Simulation summary

crystal	space group	case	method	result
SiNBr	Pca21	-	DFT-HSE06	computed smallest direct band-gap energy E_g,dir 5.76 eV
ordered Ta0.5Nb0.5Te2	P2/m	-	DFT (LDA)	computed energy band gap 0.0 eV
BaAg2Se2	Pnma	-	r²SCAN+rVV10	CBM effective mass 0.21 m0
Zn2TeI2	R-3m	-	HSE06+D3	volume per atom 32 A^3/atom
ZrW2B4	Immm	-	DFT-PBEsol	volumetric mass density 11.78 g/cc; density of states at the Fermi level 0.30 per eV per atom
Th2PaGe2	P4/mbm	-	DFT-r2SCAN	heat of formation -0.6 eV/atom
Ca5Au3	I4/mcm	-	DFT-r2SCAN	heat of formation -0.7 eV/atom
WCrCo2B2	Pmn2_1	wavelength: 450, thickness: 10	DFT-PBEsol	lowest of the three principal plasma energies 1.66 eV; E_p,mid/E_p,max of the three principal plasma energies 0.87; reflectance at 450 nm 57 %; plasmonic quality factor −ε_1/ε_2 at 450 nm 0.10; perceptual lightness L* 82; CIE a* 1